First-principles data

Crystal & Space group & Theory & Result \\
\hline
Ba2SrMoO6 & C2/m & r2SCAN & average Bader volume of Ba 23.8 Å³; average Bader volume of Sr 15.5 Å³; average Bader volume of Mo 8.3 Å³; average Bader volume of O 14.4 Å³ \\
Li$_2$MnCrSe$_4$ & P2/m, No. 10 & r2SCAN & formation energy per atom -1.1 eV atom⁻¹ \\